{"compound": "amorphous HfO2 with 6.7 OH per nm²", "system": "(cyclopentadienyl)tris(dimethylamido)hafnium adsorbed on a full inhibitor layer of butylamine (bound by BuNH2 + OH* → C4H10N* + H2O; 4.2 per nm²), 1.19 nm² cell", "method": "optB88-vdW//r2SCAN+rVV10", "remark": "not checked against measurements; one patch of a glass that a learned potential made", "molecular adsorption energy, E(surface + molecule) − E(surface) − E(molecule) [eV]": -1.12}
{"compound": "SiH₃Cl adsorbed at the fluorinated (0001) face of α-Al₂O₃, 15.3 bridging F per square nanometre", "system": "associative (non-dissociative) adsorption at 0.73 nm⁻²", "method": "HSE06-D3//r2SCAN+rVV10", "remark": "not checked against measurements", "adsorption energy, negative when adsorption is favourable [eV]": -0.31}
{"compound": "bare Al(111)", "system": "C atom (in CH3; bonded to 3 H, and to Al of the surface) of reacted InMe3 (split into C2H6In (on Al) and CH3 (on Al)), coverage 0.91 per nm²", "method": "r2SCAN ΔSCF on r2SCAN+rVV10 geometries", "remark": "not checked against measurements; other products may be lower", "C 1s CLS (ref.: C bonded to 3 H and In in InMe3 gas, WF of adsorbate-free surface added) [eV]": -2.17, "initial-state part of the C 1s shift (relative to C bonded to 3 H and In in gaseous InMe3, after adding the adsorbate-free surface's work function) [eV]": -0.02, "final-state (screening) part of the C 1s shift (relative to C bonded to 3 H and In in gaseous InMe3, after adding the adsorbate-free surface's work function) [eV]": -2.15}
{"compound": "aqueous-phase silicon–nitrogen bond scission by F⁻ in silicon oxynitride modeled as the Si(OSiH₃)(NH₂)₂-NHSiH₃ cluster", "system": "explicit solvation by 3 further H2O, 1 mol dm⁻³ etchant, by an associative mechanism", "method": "PBE0-D3(BJ)/SMD//B3LYP-D4", "remark": "this method missed its lab check", "ΔGRC relative to isolated reactants (T = 25 °C) [kJ mol⁻¹]": 21.0, "relative Gibbs energy of TS1 (Si-F formation, 25 °C, separated reactants taken as zero) [kJ mol⁻¹]": 54.2, "Gibbs energy change from the separated reactants to the first intermediate (adduct) at 25 °C [kJ mol⁻¹]": 28.7, "G_rel of intermediate 2 (adduct, 25 °C, reference: reactants at infinite separation) [kJ mol⁻¹]": 70.5, "free energy of the third transition state (Si-N bond breaking) with respect to the isolated reactants at 25 °C [kJ mol⁻¹]": 78.1, "ΔG of the product complex vs. separated reactants (25 °C) [kJ mol⁻¹]": 12.4}
{"compound": "the gas-phase silylation Rh(acac)3 + SiH4 → Rh(SiH3)(acac)2 + Hacac", "system": "Hacac: acetylacetone (enol), acac: acetylacetonate", "method": "transition-state theory with Eckart tunneling on r2SCAN-D4//ωB97X-D3(BJ)", "remark": "not checked against measurements; part of the path wasn't followed, so the barrier may be higher", "log₁₀[k∞(100 °C)/(cm³ molec⁻¹ s⁻¹)]": -27.2, "log₁₀[k∞(200 °C)/(cm³ molec⁻¹ s⁻¹)]": -24.1, "log₁₀[k∞(300 °C)/(cm³ molec⁻¹ s⁻¹)]": -22.1, "log₁₀[k∞(400 °C)/(cm³ molec⁻¹ s⁻¹)]": -20.6}
{"compound": "amorphous SiO₂ with 4.1×10¹⁴ OH/cm²", "system": "reaction [C5H13O2Si]* + Ru(chd)(CO)3 → [C5H13O2Si]Ru(chd)(CO)2* + CO (Ru(chd)(CO)3 = tricarbonyl(1,3-cyclohexadiene)ruthenium) at a full inhibitor layer of trimethoxy(propyl)silane (bound by Si(nPr)(OMe)3 + H* → SiC5H13O2* + CH4O; 2.8 per nm²), cell footprint 1.45 nm²", "method": "rev-vdW-DF2//r2SCAN+rVV10", "remark": "not checked against measurements; one patch of a glass that a learned potential made; the slab has a lower form", "energy of the adsorbed products relative to the separated reactants [eV]": 1.21, "ΔE, separated reactants → separated products [eV]": 1.31}
{"compound": "the reaction RhCl3* → RhCl2* + Cl* on Rh(211)", "method": "RPBE//rev-vdW-DF2", "remark": "this method puts whole depositions too far uphill", "energy change of the surface reaction, each species adsorbed on its own [eV]": -0.63}
{"compound": "RhSi", "space_group": "Pnma, No. 62", "system": "randomly distributed substitutional Si on Rh sites, 12.0 defects per 100 lattice sites, i.e. 24% of the Rh sublattice", "method": "PBEsol", "remark": "a cell changed shape, which a film might not allow", "rms displacement u_rms of atoms from their lattice sites [Å]": 0.27, "largest principal strain against the perfect crystal at equal volume (in any cell, uncertain by up to 2 points) [%]": 13.2}